lone yttrium adatom on suspended monolayer 1H-TaS₂ with a tantalum monovacancy
functional: RPBE on rev-vdW-DF2 geometries
remark: not checked against measurements; leaving the opening costs more
barrier to pass through the sheet from its deepest site: 1.59 eV

one Ru atom on defect-free freestanding single-layer InSe
functional: RPBE on r2SCAN+rVV10 geometries
remark: not checked against measurements; may not be converged
barrier to pass through the sheet from its deepest site: 2.69 eV

lone chromium adatom on suspended monolayer 1H-MoTe₂ with a molybdenum monovacancy
functional: RPBE on r2SCAN+rVV10 geometries
remark: not checked against measurements; leaving the opening costs more
barrier to pass through the sheet from its deepest site: 4.69 eV

one Nb atom on defect-free freestanding single-layer GaS
functional: r2SCAN+rVV10
remark: not checked against measurements; the top is a crossing of two electronic states; the highest hop lies on one face, not in the crossing; a lower state that displaces an atom of the sheet isn't counted
barrier to pass through the sheet from its deepest site: 1.93 eV

one Rh atom on a free-standing 1H-TaS₂ sheet with an O impurity on one S site of the upper surface
functional: rev-vdW-DF2
remark: not checked against measurements
barrier to pass through the sheet from its deepest site: 3.24 eV

lone titanium adatom on suspended monolayer 1H-MoTe₂ with a molybdenum monovacancy
functional: rev-vdW-DF2 on r2SCAN+rVV10 geometries
remark: not checked against measurements; the top is a crossing of two electronic states; leaving the opening costs more
barrier to pass through the sheet from its deepest site: 5.41 eV

one Re atom on defect-free freestanding single-layer 1H-WSe₂
functional: r2SCAN+rVV10
remark: not checked against measurements; a lower state that displaces an atom of the sheet isn't counted
barrier to pass through the sheet from its deepest site: 1.22 eV

one Mo atom on free-standing pristine monolayer 1H-MoS₂, at 2% biaxial tension
functional: HSE06+rVV10 on r2SCAN+rVV10 geometries
remark: not checked against measurements; assumes that the spin changes freely
barrier to pass through the sheet from its deepest site: 1.80 eV